compound & symmetry & system & theory & remark & result \\
\hline
diffusion of the pair of substitutional B and a vacancy on Si sites in bulk C11b WSi2 & - & - & PBEsol & not checked against measurements & activation barrier for migration 0.69 eV \\
iridium oxide & #136 & Co$_\text{i}$ diffusion & PBEsol on r²SCAN geometries & not checked against measurements & E$_m$ along [001] 0.42 eV; 3D migration barrier 2.47 eV; transition-state solution energy of Co, highest saddle, vs. elemental bulk Co 3.18 eV \\
zircon (ZrSiO$_4$) & - & Be$_\text{i}$ diffusion, path: the lowest for long-range travel along one line, charge +2 & PBEsol & not checked against measurements & migration energy ΔE$_m$ 0.33 eV; volume of migration, defined as +∂E$_m$/∂p 0.6 Å³; rate of change of the diffusion barrier with equibiaxial tensile strain in the (001) plane -25 meV/%; smallest signed change in migration barrier per unit tensile strain over all orientations, uniaxial stress along [100] -17 meV/%; largest (most positive) strain coefficient of the migration energy among orientations, under uniaxial tension along [100] -7 meV/% \\
AlTa$_2$C & #194 & Si$_\text{i}$ diffusion & RPBE on r²SCAN geometries & not checked against measurements & migration barrier within the (001) plane 0.39 eV; upper bound on the migration barrier for three-dimensional diffusion 6.88 eV; transition-state solution energy of Si, highest saddle, vs. elemental bulk Si 2.29 eV \\